DFT results

compound, symmetry, system, method, "nearest-neighbour distance of Cd in the bulk, charge state -1 [Å]", Löwdin atomic charge on Cd in the bulk (q = -1) [e], Hirshfeld magnetic moment of Cd in the bulk in charge state -1 [μB]
Si, #227, "Cd substituting for Si at the interstitial-type Frank partial, Burgers vector 1/3⟨111⟩, line along ⟨110⟩, fault plane (111), core structure: 5/7 ring, with every atom fourfold, one defect per 15.4 Å of line", DFT-r2SCAN, 2.48, 1.28, 0.14